First-principles data

wurtzite AlN (P63mc), W on Al's site, charge -1, spin 2, about Cs symmetry, nucleus: Al with 4 N at 1.85 to 1.91 Å, 3.07 Å from the atom with the most spin
functional: HSE06
remark: sensitive to the k-mesh; the isotropic part lacks core polarization
principal ²⁷Al hyperfine value (smallest in size): 7.31 MHz
principal ²⁷Al hyperfine value (middle in size): 7.39 MHz
principal ²⁷Al hyperfine value (largest in size): 9.71 MHz